Task: estimate the DFT (r2SCAN) result for Co₆CrSi₂Ti₃ in P3m1, no. 156.
Answer: E_f -0.4 eV/atom

Task: estimate the diffusion Monte Carlo on cohesion (with LDA's fixed nodes, against r2SCAN+rVV10) result for orthorhombic BaSi2 in Pnma.
Answer: DMC correction to E_coh -0.31 eV/atom

Q: What does DFT (r2SCAN) give for MnOTi₃ in Pm3̄m, no. 221?
A: The E_f is -1.2 eV/atom.

Task: estimate the DFT (r2SCAN) result for the BFe₆Si (110) surface in P2₁/m, no. 11.
Answer: E_surf 2.0 J/m2

Task: estimate the DFT (r2SCAN) result for Ag₂ScSn in P6₃/mmc, no. 194.
Answer: net spin moment 0.0 μ_B/atom

Task: estimate the DFT (PBEsol) result for CoPd₂Te₂ in Ibam, no. 72.
Answer: E_f -0.3 eV/atom

Task: estimate the DFT (r2SCAN) result for Al₃Fe₂Rh in C2/m, no. 12.
Answer: mass per unit volume 6.33 g/cm³, signed distance to the hull of all other phases (positive above) 42 meV per atom, E_coh per atom 4.77 eV/atom and total DOS at the Fermi energy 0.38 per eV per atom

Task: estimate the DFT (r2SCAN) result for antifluorite K₂O.
Answer: modulus of elasticity in shear 15 GPa and Young's modulus E 39 GPa

Q: What does DFT (r2SCAN) give for Ca₅P₄V in Cm, no. 8?
A: The E_f is -1.2 eV/atom.

Task: estimate the DFT (r2SCAN) result for MoN₄Sc₃ in P2/c, no. 13.
Answer: mass per unit volume 5.46 g/cm³, signed distance to the hull of all other phases (positive above) -7 meV per atom and E_coh per atom 6.39 eV/atom

Q: What does DFT (r2SCAN) give for B₂IrZr in Pnma, no. 62?
A: The net spin moment is 0.0 μ_B/atom.

Task: estimate the DFT-LDA result for Bi₇Rh₇V₆ in R3, no. 146.
Answer: volume 19 Å^3/atom

Task: estimate the derived from DFT (r2SCAN) result for K4Mo2O7(O2) in Cm.
Answer: E_g (r2SCAN starting point of G0W0) 3.56 eV

Q: What does DFT (r2SCAN) give for LaNbSn2 in C2/m?
A: The volume is 27 Å^3/atom.

Q: What does r2SCAN+rVV10 give for AsFTe in P1̄, no. 2?
A: The volume is 23 Å^3/atom.

Q: What does r2SCAN+rVV10 give for Ga₃O₆Rh in R3, no. 146?
A: The E_f is -1.8 eV/atom.